Calculated properties

Formula & Space group & Functional & Volume [Å³/atom] \\
\hline
HfTi$_{3}$Ge$_{2}$ & Fmm2 & PET-OMAD-S (machine-learned potential) & 16.6 \\